cleavage of the Si–O bond by aqueous OH⁻ in the Si(OH)3-OSi(OH)3 cluster model of SiO2, with 6 extra explicit water molecules and 1 M etchant, via an associative route by LC-ωPBE-D3(BJ)/SMD//B3LYP-D4 (remark: this method missed its lab check) => G_rel of the reactant complex (RC) at 25 °C, with the infinitely separated reactants set to zero -36.2 kJ mol⁻¹, ΔG_TS1 relative to the sum of the isolated reactants (Si–O bond making, T = 25 °C) 24.9 kJ mol⁻¹, free energy of intermediate 1 (adduct) at 25 °C with respect to the separated reactants 22.0 kJ mol⁻¹, ΔG of the second intermediate vs. separated reactants (adduct, 25 °C) -1.3 kJ mol⁻¹, free energy at 25 °C of the third activated complex (cleavage of the Si-O bond) with the separated reactants taken as zero 14.5 kJ mol⁻¹, free energy of the product complex with respect to the isolated reactants at 25 °C -22.0 kJ mol⁻¹
reactant complex of the gas-phase reaction Hf(N(CH3)2)4 + cyclo[NHSiH2NHSiH2] → Hf(NHSiH2NHSiH2N(CH3)2)(N(CH3)2)3, singlet; second reactant: a molecular model of a silazane ring of two Si; surface modeled: silicon nitride by ωB97M-V//ωB97X-D3(BJ) (remark: not checked against measurements; a structure keeps a stray imaginary mode) => ΔH_298 with respect to the isolated reactants -65.0 kJ mol⁻¹
reaction Rh(Me-amd)(CO)2* + H* → Rh(CO)2* + HMe-amd* on Si-terminated MnP-type RhSi(011) (axes b < a < c), HMe-amd: N,N'-dimethylacetamidine, Me-amd: N,N'-dimethylacetamidinate by harmonic transition-state theory on rev-vdW-DF2 (remark: this method missed its lab check on barriers) => log10(k_f/s⁻¹) at 200 °C, per site at unit coverages 7.7, log10(k_f/s⁻¹) at 300 °C, per site at unit coverages 8.5, log10(k_f/s⁻¹) at 400 °C, per site at unit coverages 9.2, lg(k_rev/s⁻¹) at 300 °C, site-normalised, unit coverages 3.1
gas-phase ion-pair formation e⁻ + Nb(NtBu)H2 → Nb(NtBu)H⁺ + H⁻ + e⁻ by ωB97M-V//ωB97X-D3(BJ) (remark: not checked against measurements) => 0 K thermochemical threshold energy 8.76 eV
Si0.5Ge0.5(100)-(2×1), with one H on each dimer atom, then modified (H replaced by F: 4.9 per nm²), recoil ejection of SiF3 from the surface, T = 0 K, supercell area 1.22 nm², outward normal recoil of the whole SiF3 species, with its Si atom 0.89 Å deeper than the topmost atom and 1 Si–Ge bond to the surface by r2SCAN meta-GGA (remark: Bader's method divides the host's own bonds unreliably) => Bader charge on the kicked Si atom before the kick 2.49 e, mean Bader charge on the bonded Ge neighbors before the kick -0.28 e
gaseous MoBr(CO)4, name: bromotetracarbonylmolybdenum by ωB97M-V//ωB97X-D3(BJ) (remark: not checked against measurements; a ground state's spin is unsure) => adiabatic ionization energy (AIE) 7.91 eV
amorphous In-Ga-Zn-O (In:Ga:Zn = 2:1:2), 11 O atoms (those within 4 Å of the defect) at an O vacancy (charge 0; the missing O was bonded to 2 Ga and 1 Zn; nearest metals Ga at 1.4 Å, Ga at 1.7 Å, Zn at 2.0 Å, Zn at 3.0 Å and In at 3.2 Å) by r2SCAN meta-GGA (remark: not checked against measurements; a learned potential made the glass) => mean O 1s binding energy shift in the initial-state approximation, relative to the same atoms without the defect -0.03 eV
calcium- and silicon-codoped wurtzite AlN, with 12.5% and 12.5% of cation sites occupied, respectively, cell and ions relaxed to zero stress, single Al36Ca6Si6N48 SQS cell by r2SCAN+rVV10 => average Born dynamical charge of N transverse to the c axis -2.59 e, mean c-axis Born effective charge of N -2.69 e
amorphous HfO2 bearing 6.7 OH groups per square nanometer, Cl atom (bonded to Al, and to Hf of the surface) of intact adsorbed AlCl3, surface coverage 0.84 nm⁻² by r2SCAN on r2SCAN+rVV10 geometries (remark: one small patch, and a learned potential made the glass; a bond of the surface opens) => ground-state q_Bader(Cl) -0.81 e, final-state Bader charge of Cl, including the core-hole charge -0.01 e, core-hole-induced increase in the adsorbate's Bader electron count (overestimates CT) 0.12
rutile TiO2 with 2 Ti replaced by Al and 1 oxygen vacancy in a supercell of 8 formula units, space group Cm, single quasi-random configuration, relaxed stress-free cell by HSE06 on r2SCAN+rVV10 geometries (remark: not checked against measurements) => calculated E_g 3.83 eV
bare Pt(111), one impact of a neutral 6.8 eV Xe atom, incident at 30° from the normal, on a line that passes 1.27 Å from Pt at the top and 1.59 Å from Pt at the top, slab at 0 K, depths below the host's highest atom, negative above it by r2SCAN molecular dynamics (remark: one trajectory, not a mean) => increase in potential energy at t = 120.9 fs 2.56 eV, increase in potential energy at t = 156.9 fs 2.74 eV, increase in potential energy at t = 192.9 fs 2.60 eV, increase in potential energy at t = 228.9 fs 2.57 eV, increase in potential energy at t = 300.9 fs 2.05 eV, increase in potential energy at t = 336.9 fs 1.42 eV
amorphous SiO2 surface bearing 4.1 OH groups per nm², MoO2Cl2 adsorbed on a full inhibitor layer of pyridine (bound by pyridine → pyridine*; 2.1 per nm²), less one molecule per cell,, 1.45 nm² of surface per supercell by HSE06-D3(BJ)//r2SCAN+rVV10 (remark: not checked against measurements; one patch of a glass that a learned potential made; the slab has a lower form) => energy change on adsorption of the intact molecule (negative if bound) -1.16 eV
hexagonal SiC (P63mc), one Al atom replacing C at a (6,2) stacking fault (double Shockley type) on the (0001) plane, charge state -1 in 4H, measured from its bulk cubic site on whichever side of the polar fault is lower in energy, Zhdanov numbers listed towards the Si-terminated face by r2SCAN (VASP) (remark: not checked against measurements; uncertain by about 0.01 eV from the potential step across the fault) => segregation energy in a cubic-stacked layer 0.9 Å from the fault centre towards the cation face 0.081 eV, relative energy of the site in a cubic-stacked layer 1.6 Å from the fault centre towards the anion-terminated face 0.148 eV, segregation energy in a cubic-stacked layer 3.5 Å from the fault centre towards the cation face 0.034 eV, relative energy of the site in a cubic-stacked layer 4.1 Å from the fault centre towards the anion-terminated face 0.237 eV, segregation energy in a hexagonally stacked layer 13.5 Å from the fault centre towards the cation face 0.043 eV
Ca5Pt3 (I4/mcm), r2SCAN structure by LAK => ρ₀λ product along a (constant mean free path approximation) 39.4 ×10⁻¹⁶ Ω m², c-axis ρ₀λ figure of merit in the constant-mean-free-path approximation 27.0 ×10⁻¹⁶ Ω m², ρλ (constant λ, from direction-averaged σ) 34.2 ×10⁻¹⁶ Ω m²
gas-phase reaction LaCp2(tBu) → LaCp2 + tBu by a collision-limit estimate on PBE0-D3(BJ) (remark: not checked against measurements) => log10 of the upper-bound first-order rate constant (s⁻¹) in the high-pressure limit at 200 °C -3.4, log10 of the upper-bound first-order rate constant (s⁻¹) in the high-pressure limit at 300 °C 0.6, log10 of the upper-bound first-order rate constant (s⁻¹) in the high-pressure limit at 400 °C 3.5
amorphous In-Ga-Zn oxide (In:Ga:Zn = 1:1:2), O atom (bonded to 4 Zn at 1.97 to 2.03 Å), defect-free, quenched sample 3 by HSE06 on r2SCAN geometries (remark: such values missed their lab check; a learned potential made the glass; the sign means little, as η is near 1) => ¹⁷O NMR quadrupolar coupling parameter C_Q -2.54 MHz